Computed values

crystal; space group; system; functional; remark; result; observed
Cu3TaNbO8; P1; -; SevenNet-0 (machine-learned potential); not the ground state; "Hill-averaged shear modulus G_H 35.27 GPa; VRH-averaged elastic modulus E 91.61 GPa; ΔH_mix relative to Cu3Nb2O8 (P-1) and Cu3Ta2O8 (P-1) 0.152 meV atom⁻¹; Voigt-Reuss-Hill Poisson ratio ν_VRH 0.299; speed of sound (longitudinal, polycrystalline) 4.449 km s⁻¹; isotropic aggregate V_S 2.384 km s⁻¹"; -
ScIn2CrO6; R3; Mn substituting for Cr, 1 in 4; r2SCAN+rVV10; -; "net spin magnetisation per cell 13 μB; maximum site-projected spin moment 3.470 μB"; -
Cd3SSeTe; Cc; (010) surface plane, film 11.3 angstroms in thickness; HSE06 hybrid DFT; -; electron affinity 4.1 eV; -
Ca2Zn2Bi3; P-1; Pb substituting for Bi (next to 1 Bi, 6 Ca and 1 Zn), 1 in 12; r2SCAN+SOC; doubtful: it includes the strain energy of another functional's geometry; substitution energy E_sub 0.2 eV; -
hexagonal WO3; P6/mmm; -; HISS; -; "theoretical largest energy gap near the Fermi level 2.356 eV; theoretical electronic gap between occupied and empty levels 2.356 eV"; WO3 (hexagonal, P6/mmm): optical gap = 3.17 eV (nanostructure, hydrothermal nanosheet film grown with 20% ethanol, UV-Vis Tauc plot)
Ag2Au2GeSb3; P4/mmm; -; DFT (PBEsol); -; density of states N(E) averaged over approximately E_F ± 0.4 eV 0.472 states/eV per atom; -
rutile VO2; P42/mnm; Rh substituting for V, 1 in 8; r2SCAN meta-GGA; -; substitution energy E_sub 4.7 eV; -
Ba2MgAu4Zn3; P-4m2; -; r2SCAN+D3(BJ); -; density of states N(E) averaged over approximately E_F ± 0.4 eV 0.490 states/eV per atom; -
Hf5Ga2Sb; Fmmm; -; r2SCAN+SOC; -; density of states N(E) averaged over approximately E_F ± 0.4 eV 0.927 states/eV per atom; -
Y3PSb2; I4/mmm; (100) surface plane, film 4.2 angstroms in thickness; HLE17; -; VBM depth below vacuum 5.0 eV; -
Rb2HgGeSe4; I-42m; (001) surface plane, film 17.3 angstroms in thickness; PET-OMat-S (machine-learned potential); -; surface energy σ 0.4 J m-2; -
ordered Al0.5Ga0.5N; P3m1; (11-20) surface plane, film 4.7 angstroms in thickness; r2SCAN meta-GGA; -; VBM depth below vacuum 5.6 eV; -
Ta8Pd; -; thin (100)-oriented layer, thickness of about 10 Å, with substitution of the outermost Ta by V; HSE06 hybrid DFT; doubtful; vacuum work function 3.5 eV; -
Ti6CN2; P42/mnm; (001) surface, 4.6 Å film; r2SCAN+D3(BJ)-ATM; -; surface energy σ 3.1 J m-2; -
CrCo3; Pm-3m; (111) surface, 4.0 Å film; MEAM (force field); -; surface energy σ 1.8 J m-2; -
CuSbTe; P213; Br(Te), substituted fraction x = 1/8; r2SCAN meta-GGA; -; "lattice constant a 6.555 angstrom; mean distance between the dopant and its 4 nearest neighbours 2.861 angstrom; ΔV/V (per-atom volumes) 0.245 %"; -
CrWCN; P3m1; (11-20) surface plane, film 5.6 angstroms in thickness; optB86b-vdW; -; vacuum work function 4.9 eV; -
Sr2Pt4NiSi3; P-4m2; -; OFR2; -; density of states N(E) averaged over approximately E_F ± 0.4 eV 0.673 states/eV per atom; -
ordered SnS1.5Se0.5; -; Bi(Se) in a sheet, substituted fraction x = 1/6; HSE06 hybrid DFT; doubtful; VBM depth below vacuum 6.4 eV; -
Cd3S2Te; P3m1; -; r2SCAN meta-GGA; -; volume 28 Å³ per atom; -
Mg6TiO8; Fm-3m; Ga(Mg), substituted fraction x = 1/24; DFT (PBEsol); -; "net spin magnetisation per cell 1 μB; maximum site-projected spin moment 0.231 μB"; -
GeClBr; Pmn21; Au(Ge), substituted fraction x = 1/8; DSH; -; "theoretical largest energy gap near the Fermi level 2.653 eV; theoretical electronic gap between occupied and empty levels 0.000 eV"; -
AgCd2InSe4; I-42m; Hg substituting for Ag, 1 in 4; DFT (PBEsol); -; theoretical electronic gap between occupied and empty levels 0.000 eV; -
TaW2; P63/mmc; -; HSE06 hybrid DFT; -; "elastic tensor component C33 440.1 GPa; elastic tensor component C44 81.66 GPa; Voigt-Reuss-Hill Poisson ratio ν_VRH 0.333; speed of sound (longitudinal, polycrystalline) 4.870 km s⁻¹; isotropic aggregate V_S 2.436 km s⁻¹; Debye temperature from elastic constants 314.8 K"; -